Simulation summary

Compound	Space group	Theory	Result
monoclinic Al2Li2S3Se	C2, No. 5	PET-OMat-S+D3(BJ) (machine-learned potential)	modulus of rigidity (Hill average) 22.24 GPa; modulus of elasticity (Hill average) 57.95 GPa; highest phonon frequency at q = 0 for the cell used in the calculation 435.9 cm^-1; Voigt-Reuss-Hill Poisson ratio ν_VRH 0.303; polycrystalline longitudinal sound velocity 5.572 km/s; speed of sound (shear waves, polycrystal) 2.965 km/s
NaSbSSe	R3m	PET-OMAD-S (machine-learned potential)	modulus of rigidity (Hill average) 17.23 GPa; modulus of elasticity (Hill average) 45.03 GPa; C11 71.94 GPa; C12 25.96 GPa; C13 21.21 GPa; C33 69.43 GPa
tetragonal Mg2CdZnO4 (magnesium cadmium zinc oxide)	P4mm, No. 99	BLYP	modulus of rigidity (Hill average) 40.21 GPa; modulus of elasticity (Hill average) 106.5 GPa; C11 251.7 GPa; C12 53.43 GPa; C13 99.00 GPa
tetragonal DyRuSi3 (dysprosium ruthenium silicide)	I4mm, No. 107	MACE-MPA-0 (machine-learned potential)	modulus of rigidity (Hill average) 42.01 GPa; modulus of elasticity (Hill average) 112.2 GPa; C11 140.2 GPa; C12 76.62 GPa; C13 97.35 GPa; C33 245.6 GPa
orthorhombic AlVO4 (aluminum vanadium oxide)	Cmcm, No. 63	PET-OMAD-S (machine-learned potential)	modulus of rigidity (Hill average) 86.82 GPa; modulus of elasticity (Hill average) 206.3 GPa; Voigt-Reuss-Hill Poisson ratio ν_VRH 0.188; polycrystalline longitudinal sound velocity 7.878 km/s; speed of sound (shear waves, polycrystal) 4.881 km/s; θD from the mean sound velocity 725.4 K
tetragonal Sc-Pd-Au compound Sc3Pd2Au	P4/mmm, No. 123	MACE-MPA-0 (machine-learned potential)	modulus of rigidity (Hill average) 33.45 GPa; modulus of elasticity (Hill average) 89.47 GPa; C11 127.6 GPa; C12 74.42 GPa; C13 75.21 GPa; C33 121.2 GPa
LiAgTa2O6	R3	PBEsol	modulus of rigidity (Hill average) 67.66 GPa; modulus of elasticity (Hill average) 173.9 GPa; highest phonon frequency at q = 0 for the cell used in the calculation 900.1 cm^-1; energy of mixing ΔE_mix (reference states: LiTaO3 and AgTaO3, both in space group R3c) 18.83 meV atom⁻¹; Voigt-Reuss-Hill Poisson ratio ν_VRH 0.285; polycrystalline longitudinal sound velocity 5.195 km/s
triclinic In2MgSe2Te2	P1, No. 1	PET-OMat-S (machine-learned potential)	modulus of rigidity (Hill average) 13.20 GPa; modulus of elasticity (Hill average) 33.20 GPa; Voigt-Reuss-Hill Poisson ratio ν_VRH 0.258; polycrystalline longitudinal sound velocity 2.919 km/s; speed of sound (shear waves, polycrystal) 1.668 km/s; θD from the mean sound velocity 171.4 K
kesterite ZnAg2SiSe4	-	PET-MAD-S 1.6 (machine-learned potential)	modulus of rigidity (Hill average) 13.91 GPa; modulus of elasticity (Hill average) 38.44 GPa; C11 71.79 GPa; C12 50.01 GPa; C13 46.55 GPa; C33 59.97 GPa
trigonal KCsSeF6	P312, No. 149	PET-MAD-S 1.6+D3(BJ) (machine-learned potential)	modulus of rigidity (Hill average) 3.91 GPa; modulus of elasticity (Hill average) 10.84 GPa; C11 33.32 GPa; C12 26.20 GPa; C13 15.73 GPa; C33 11.96 GPa
orthorhombic InB4P4Sb	Imm2, No. 44	PET-OMAD-S (machine-learned potential)	modulus of rigidity (Hill average) 68.04 GPa; modulus of elasticity (Hill average) 172.0 GPa; Voigt-Reuss-Hill Poisson ratio ν_VRH 0.264; hardness (Vickers, empirical estimate) 10.28 GPa; polycrystalline longitudinal sound velocity 6.870 km/s; speed of sound (shear waves, polycrystal) 3.892 km/s
rhombohedral MgCd2ZnS4 (magnesium cadmium zinc sulfide)	R3m, No. 160	SevenNet-0 (machine-learned potential)	modulus of rigidity (Hill average) 19.15 GPa; modulus of elasticity (Hill average) 51.64 GPa; C11 87.32 GPa; C12 43.13 GPa; C13 37.88 GPa; C33 99.11 GPa
KAuP2	Cm	MACE-MPA-0 (machine-learned potential)	modulus of rigidity (Hill average) 13.76 GPa; modulus of elasticity (Hill average) 35.89 GPa; Voigt-Reuss-Hill Poisson ratio ν_VRH 0.305; polycrystalline longitudinal sound velocity 3.274 km/s; speed of sound (shear waves, polycrystal) 1.735 km/s; θD from the mean sound velocity 192.3 K
Bi3SbO2Te4	Cm	MACE-MPA-0+D3(BJ) (machine-learned potential)	modulus of rigidity (Hill average) 16.85 GPa; modulus of elasticity (Hill average) 44.25 GPa; Voigt-Reuss-Hill Poisson ratio ν_VRH 0.313; polycrystalline longitudinal sound velocity 2.849 km/s; speed of sound (shear waves, polycrystal) 1.487 km/s; θD from the mean sound velocity 162.9 K
tetragonal NaMg2AlSe4 (sodium magnesium aluminum selenide)	I-42m, No. 121	PBEsol	modulus of rigidity (Hill average) 11.37 GPa; modulus of elasticity (Hill average) 31.07 GPa; C11 66.22 GPa; C12 35.15 GPa; C13 37.33 GPa
orthorhombic InAsO4	Cmmm, No. 65	PBEsol	modulus of rigidity (Hill average) 76.14 GPa; modulus of elasticity (Hill average) 200.4 GPa; Voigt-Reuss-Hill Poisson ratio ν_VRH 0.316; polycrystalline longitudinal sound velocity 6.685 km/s; speed of sound (shear waves, polycrystal) 3.467 km/s; θD from the mean sound velocity 518.1 K
hexagonal W3Ta2C5 (tungsten tantalum carbide)	P-6m2, No. 187	SevenNet-0 (machine-learned potential)	modulus of rigidity (Hill average) 116.0 GPa; modulus of elasticity (Hill average) 312.1 GPa; C11 462.4 GPa; C12 255.5 GPa; C13 237.4 GPa; C33 664.1 GPa
Ni7Al	I4/mmm	PET-OMat-S (machine-learned potential)	modulus of rigidity (Hill average) 89.37 GPa; modulus of elasticity (Hill average) 232.9 GPa; C11 265.9 GPa; C12 161.1 GPa; C13 163.5 GPa; C33 266.1 GPa
tetragonal ordered Mg0.2Hg0.8Se	I-4m2, No. 119	PET-MAD-S 1.6 (machine-learned potential)	modulus of rigidity (Hill average) 13.18 GPa; modulus of elasticity (Hill average) 36.11 GPa; C11 68.76 GPa; C12 28.80 GPa; C13 41.82 GPa; C33 53.94 GPa
orthorhombic Ta-W-Nb-Mo compound Ta3W6NbMo2	Immm, No. 71	PET-OMat-S (machine-learned potential)	modulus of rigidity (Hill average) 94.90 GPa; modulus of elasticity (Hill average) 252.8 GPa; highest phonon frequency at q = 0 for the cell used in the calculation 248.3 cm^-1; energy of mixing ΔE_mix (reference states: TaW2Mo and TaW2Nb, both in space group Immm) -4.202 meV atom⁻¹; Voigt-Reuss-Hill Poisson ratio ν_VRH 0.332; polycrystalline longitudinal sound velocity 4.857 km/s
trigonal Ti-W-Al compound Ti2WAl3	P-3m1, No. 164	PET-OMAD-S (machine-learned potential)	modulus of rigidity (Hill average) 54.98 GPa; modulus of elasticity (Hill average) 144.9 GPa; C11 229.4 GPa; C12 127.4 GPa; C13 37.71 GPa; C33 332.4 GPa
monoclinic YBiO4 (yttrium bismuth oxide)	C2/c, No. 15	PBEsol	modulus of rigidity (Hill average) 58.93 GPa; modulus of elasticity (Hill average) 154.5 GPa; Voigt-Reuss-Hill Poisson ratio ν_VRH 0.311; polycrystalline longitudinal sound velocity 5.290 km/s; speed of sound (shear waves, polycrystal) 2.771 km/s
Ta2CuAl3	R-3m	PBEsol	modulus of rigidity (Hill average) 128.6 GPa; modulus of elasticity (Hill average) 309.0 GPa; C11 333.7 GPa; C12 77.96 GPa; C13 89.80 GPa; C33 373.3 GPa
L11 PdPt	-	PET-OMAD-S (machine-learned potential)	modulus of rigidity (Hill average) 52.74 GPa; modulus of elasticity (Hill average) 147.4 GPa; C11 337.4 GPa; C12 198.6 GPa; C13 185.6 GPa; C33 336.4 GPa